the study of adsorption in HSE06+D4 (starting from r2SCAN's structures) gives the (110) surface of calcium cadmium nitride Ca$_2$CdN$_2$ (space group I4/mmm) an adsorption energy of O by HSE06+D4 of 1.17 eV.
the study of adsorption in HSE06+D4 (starting from r2SCAN's structures) gives the (113) surface of barium strontium boride Ba$_2$SrB$_{18}$ (space group P4/mmm) an adsorption energy of O by HSE06+D4 of -1.70 eV, an adsorption energy of S by HSE06+D4 of -2.02 eV and an adsorption energy of O less that of S by HSE06+D4 of 0.317 eV.
the study of adsorption in HSE06+D4 (starting from r2SCAN+rVV10's structures) gives the (001) surface of lanthanum sulfide La$_{10}$S$_{19}$ (space group P4$_2$/n) an adsorption energy of O by HSE06+D4 of 1.21 eV, an adsorption energy of S by HSE06+D4 of 0.00 eV and an adsorption energy of O less that of S by HSE06+D4 of 1.207 eV.
the study of adsorption in HSE06+D4 (starting from r2SCAN's structures) predicts that the (101) surface of LaIrSb (space group Pnma) has an adsorption energy of O by HSE06+D4 of -0.84 eV, an adsorption energy of C by HSE06+D4 of 3.24 eV and an adsorption energy of C less that of O by HSE06+D4 of 4.07 eV.
the study of adsorption in HSE06+D4 (starting from r2SCAN's structures) gives a TaTi$_3$C$_2$N$_2$(01$\bar{1}$8) slab (space group R$\bar{3}$m) an adsorption energy of O by HSE06+D4 of -0.30 eV.
the study of adsorption in HSE06+D4 (starting from r2SCAN's structures) gives the (0001) surface of Hf4AlC3 (space group P63/mmc) an adsorption energy of O by HSE06+D4 of -3.71 eV.
the study of adsorption in HSE06+D4 (starting from r2SCAN's structures) predicts that the (010) surface of Ta-W-Os compound Ta$_3$W$_2$Os (space group Cmmm) has an adsorption energy of O by HSE06+D4 of -2.29 eV.
the study of adsorption in HSE06+D4 (starting from r2SCAN's structures) gives a LaB$_2$C(0001) slab (space group R$\bar{3}$m) an adsorption energy of O by HSE06+D4 of -1.83 eV.
the study of adsorption in HSE06+D4 (starting from r2SCAN's structures) predicts that the (010) surface of lithium iron gallium oxide Li$_2$FeGaO$_4$ (space group Pc) has an adsorption energy of O by HSE06+D4 of 3.66 eV.
the study of adsorption in HSE06+D4 (starting from r2SCAN+rVV10's structures) predicts that a chalcopyrite zinc silicon phosphide(110) slab has an adsorption energy of O by HSE06+D4 of 0.26 eV, an adsorption energy of S by HSE06+D4 of -0.23 eV and an adsorption energy of O less that of S by HSE06+D4 of 0.487 eV.
the study of adsorption in HSE06+D4 (starting from r2SCAN's structures) predicts that the (110) surface of zirconium germanide Zr$_3$Ge (space group P4$_2$/n) (slab: large) has an adsorption energy of O by HSE06+D4 of -2.817 eV.
the study of adsorption in HSE06+D4 (starting from r2SCAN's structures) predicts that an A15 Nb$_3$Te(211) slab has an adsorption energy of O by HSE06+D4 of -2.325 eV.
the study of adsorption in HSE06+D4 (starting from r2SCAN's structures) predicts that a hcp hafnium(0001) slab (space group P6$_3$/mmc) has an adsorption energy of O by HSE06+D4 of -3.62 eV, an adsorption energy of S by HSE06+D4 of -3.73 eV and an adsorption energy of O less that of S by HSE06+D4 of 0.113 eV.
the study of adsorption in HSE06+D4 (starting from r2SCAN's structures) predicts that the (010) surface of yttrium nickel germanide Y$_3$Ni$_2$Ge$_3$ (space group Cmcm) has an adsorption energy of O by HSE06+D4 of -1.44 eV.
the study of adsorption in HSE06+D4 (starting from r2SCAN+rVV10's structures) gives the (10-110) surface of Pb4SnTe5 (space group R-3m) an adsorption energy of O by HSE06+D4 of 2.01 eV.
the study of adsorption in HSE06+D4 (starting from r2SCAN's structures) gives a GaNb$_4$GeC$_2$(0001) slab (space group P$\bar{6}$m2) an adsorption energy of O by HSE06+D4 of -2.80 eV.
the study of adsorption in HSE06+D4 (starting from r2SCAN's structures) predicts that an AlNb$_2$C MAX phase(0001) slab (space group P6$_3$/mmc) has an adsorption energy of O by HSE06+D4 of -2.884 eV.
the study of adsorption in HSE06+D4 (starting from r2SCAN+rVV10's structures) gives the (110) surface of chalcopyrite CdSnAs2 (space group I-42d) an adsorption energy of O by HSE06+D4 of 1.30 eV, an adsorption energy of S by HSE06+D4 of 0.01 eV and an adsorption energy of O less that of S by HSE06+D4 of 1.29 eV.